DFT results

| formula | symmetry | case | functional | remark | γ_surf [J/m^2] | expt. |
|---|---|---|---|---|---|---|
| Mg2CdZnO4 (11-20) | R3m, #160 | film thickness 7.8 Å | LAK | doubtful: it includes the strain energy of another functional's geometry | 1.59 | - |
| MnNiZn2 | P4/mmm | (110) surface, 3.7 Å film | PET-OMat-S (machine-learned potential) | - | 1.48 | - |
| In (indium) | I4/mmm, #139 | (1 1 0) surface, film thickness 21.9 Å | PET-OMat-S (machine-learned potential) | - | 0.29 | In (I4/mmm): mean surface energy = 0.63 J/m² (generally measured just below melting point) |
| rocksalt hafnium nitride (0 0 1) | - | film thickness 4.5 Å | WC | doubtful: it includes the strain energy of another functional's geometry | 1.70 | - |
| CdZn3O4 (11-20) | P3m1, #156 | film thickness 5.0 Å | SevenNet-l3i5+D3(BJ) (machine-learned potential) | - | 1.04 | - |
| wolframite-type scandium tantalate (0 0 1) | - | film thickness 7.7 Å | DFT-PBEsol | - | 1.52 | - |
| MoCrC2 (10-10) | P-3m1, #164 | film thickness 7.3 Å | DFT-PBEsol | doubtful | 2.44 | - |
| WTiO4 | Pmma | (100) surface, 5.9 Å film | DFT-PBEsol | - | 1.07 | - |
| MgZn3S3Se (0 1 0) | Cm, #8 | film thickness 9.7 Å | PBE+D3 | doubtful: it includes the strain energy of another functional's geometry | 0.66 | - |
| Mg2PCl (11-20) | P-6m2, #187 | film thickness 11.2 Å | DFT (r2SCAN) | - | 0.34 | - |
| In2AsP (11-20) | P3m1, #156 | film thickness 4.2 Å | DFT (LDA) | - | 0.56 | - |
| w-boron nitride (11-20) | P63mc, #186 | film thickness 5.1 Å | SevenNet-0 (machine-learned potential) | - | 2.08 | - |